First-principles data

The Sc-Sc pair (Sc_Hf–Sc_Hf) in monoclinic HfO2 in P21/c, monoclinic was studied in HSE06 (remark: the host may rearrange around Sc_Hf–Sc_Hf(+2); the host may rearrange around Sc_Hf(+1)), where its binding energy (positive if they attract) (Fermi level at the host's own trapped hole's level) equals 1.36 eV.